{"formula": "(0001) GaInO₃ surface", "sg": "R-3, #148", "case": "14.1 Å thin film", "xc": "GGA-PBEsol", "surface energy σ [J/m2]": 1.18}
{"formula": "(001) HfPtSi surface", "sg": "Pnma, #62", "case": "11.2 Å thin film", "xc": "MACE-MPA-0 (machine-learned potential)", "surface energy σ [J/m2]": 2.08}
{"formula": "(110) ScPdZnAl surface", "sg": "F-43m, #216", "case": "11.3 Å thin film", "xc": "DFT-LDA", "remark": "doubtful: it includes the strain energy of another functional's geometry", "surface energy σ [J/m2]": 1.75}
{"formula": "guanajuatite (bismuth(III) selenide)", "case": "(100) surface plane, 5.8 Å thin film", "xc": "PBE+D3(BJ)", "remark": "doubtful: it includes the strain energy of another functional's geometry", "surface energy σ [J/m2]": 0.27}
{"formula": "(100) NbWSi₄ surface", "sg": "C2/m, #12", "case": "8.0 Å thin film", "xc": "MACE-MPA-0 (machine-learned potential)", "surface energy σ [J/m2]": 1.96}
{"formula": "WMoSb2", "sg": "P-6m2", "case": "(11-20) surface, 3.6 Å film", "xc": "GGA-PBE", "surface energy σ [J/m2]": 1.39}
{"formula": "(110) L21 Ni₂MgSn surface", "case": "10.8 Å thin film", "xc": "PBE+rVV10L", "remark": "doubtful: it includes the strain energy of another functional's geometry", "surface energy σ [J/m2]": 1.23}
{"formula": "(10-10) dhcp palladium surface", "sg": "P6₃/mmc, #194", "case": "9.5 Å thin film", "xc": "GGA-PBEsol", "surface energy σ [J/m2]": 1.76, "measured": "Pd (fcc, Fm-3m): mean surface energy 2.1 J/m²"}
{"formula": "ruthenium metal (Ru)", "case": "(0001) surface plane, 12.9 Å thin film", "xc": "WC", "remark": "doubtful: it includes the strain energy of another functional's geometry", "surface energy σ [J/m2]": 2.97}
{"formula": "(010) orthorhombic lead(II) fluoride surface", "case": "3.9 Å thin film", "xc": "GGA-PBEsol", "surface energy σ [J/m2]": 0.22}
{"formula": "(010) ordered Hf₀.₅Ti₀.₅N surface", "sg": "Pmmn, #59", "case": "6.6 Å thin film", "xc": "GGA-PBEsol", "surface energy σ [J/m2]": 1.58}
{"formula": "(11-20) IrCu surface", "sg": "P-6m2, #187", "case": "8.0 Å thin film", "xc": "MACE-MPA-0 (machine-learned potential)", "surface energy σ [J/m2]": 2.12}
{"formula": "LN (LiNbO₃)", "sg": "C2/c, #15", "case": "(001) surface plane, 4.9 Å thin film", "xc": "r2SCAN+D3(BJ)-ATM", "remark": "doubtful: it includes the strain energy of another functional's geometry", "surface energy σ [J/m2]": 1.81}
{"formula": "Al2NP", "sg": "R3m", "case": "(11-20) surface, 5.2 Å film", "xc": "RPBE", "surface energy σ [J/m2]": 0.75}
{"formula": "(100) orthorhombic platinum silicide surface", "sg": "Pnma, #62", "case": "5.6 Å thin film", "xc": "PET-MAD-S 1.6 (machine-learned potential)", "surface energy σ [J/m2]": 1.49}
{"formula": "tantalum monocarbide (TaC)", "sg": "F-43m, #216", "case": "(110) surface plane, 10.1 Å thin film", "xc": "PET-OMat-S (machine-learned potential)", "surface energy σ [J/m2]": 2.02, "measured": "TaC (phase not stated): mean surface energy 1.29 J/m² (1373 K)"}
{"formula": "(010) Lu₂YN₃ surface", "sg": "Immm, #71", "case": "7.2 Å thin film", "xc": "PET-MAD-S 1.6+D3(BJ) (machine-learned potential)", "surface energy σ [J/m2]": 1.63}
{"formula": "(101) rutile-type silicon dioxide surface", "case": "6.8 Å thin film", "xc": "rVV10", "remark": "doubtful: it includes the strain energy of another functional's geometry", "surface energy σ [J/m2]": 2.07, "measured": "SiO2 (phase not stated): mean surface energy 0.2577 J/m² (powder, filler surface in air, sum of dispersion and polar components, gravimetric wetting measurement)"}
{"formula": "strontium subnitride (Sr₂N)", "sg": "R-3m, #166", "case": "(11-20) surface plane, 3.8 Å thin film", "xc": "DFT-LDA", "remark": "doubtful: it includes the strain energy of another functional's geometry", "surface energy σ [J/m2]": 0.51}
{"formula": "(010) InGaAlSb₃ surface", "sg": "Cm, #8", "case": "19.9 Å thin film", "xc": "GGA-PBEsol", "surface energy σ [J/m2]": 0.49}
{"formula": "(110) ordered Ta₀.₅Nb₀.₅C surface", "sg": "P4/mmm, #123", "case": "8.9 Å thin film", "xc": "WC", "remark": "doubtful: it includes the strain energy of another functional's geometry", "surface energy σ [J/m2]": 1.75}
{"formula": "(001) Ir₂SbAsS₂ surface", "sg": "P2₁, #4", "case": "17.7 Å thin film", "xc": "GGA-PBEsol", "surface energy σ [J/m2]": 1.40}
{"formula": "(10-10) HfNbAlC surface", "sg": "P-3m1, #164", "case": "13.9 Å thin film", "xc": "GGA-PBE", "surface energy σ [J/m2]": 2.59}
{"formula": "(010) Pd₇Se₂ surface", "sg": "P2₁/c, #14", "case": "8.0 Å thin film", "xc": "DFT-LDA", "remark": "doubtful: it includes the strain energy of another functional's geometry", "surface energy σ [J/m2]": 1.36}